Computed values

compound  symmetry  functional  net magnetization [μ_B/atom]
Ni4Co9Y3B2  P6/mmm, no. 191  DFT (PBE)  0.50